Computed values

| crystal | case | functional | remark | molybdenum 3d5/2 electron binding energy below the Fermi level after calibration against a single experimental peak [eV] | ΔBE(Mo 3d5/2) vs. the substrate peak [eV] |
|---|---|---|---|---|---|
| uncovered (110) face of molybdenum | surface Mo atom (bonded to 10 Mo, and to Cl of the adsorbate; level with the adsorbate-free surface's top heavy atom; one of 8 alike) beside reacted WCl5 (split into ClW (on Mo) and 4 × Cl (on Mo)), coverage 0.89 per nm² | RPBE ΔSCF on r2SCAN+rVV10 geometries | its lab check passed, but had no case like this; other products may be lower | 227.62 | -0.27 |